Calculated properties

HSE06-D3//r²SCAN+rVV10 predicts that RuO4 on unpassivated InP(110) (molecular adsorbate, areal density 0.68 nm⁻²) (remark: the same calculation in r2SCAN+rVV10 missed its lab check; partly dissociated, with a bond stretched by over 18%; at best metastable, as a reacted form is lower in r2SCAN+rVV10) has an E_ads (negative for stable adsorption) of -3.66 eV.